CaZnCu4O6 (Pmm2); MACE-MPA-0 (machine-learned potential); Hill shear modulus 29.75 GPa; aggregate Young's modulus Y (VRH) 78.84 GPa; highest zone-center phonon frequency of the computed cell 548.6 cm⁻¹; E$_{mix}$ (ref. CaCu$_{2}$O$_{3}$ and ZnCu$_{2}$O$_{3}$, both Pmmn) 4.060 meV per atom; ν$_{H}$ 0.325; polycrystalline P-wave velocity 4.604 km/s
SbNbS$_{4}$ (P$\bar{6}$m2), substitutional I impurity at the S site (I$_{S}$) (next to 3 Sb), 1 out of 16; rev-vdW-DF2; density of states within about 0.4 eV of the Fermi energy 0.564 states/eV per atom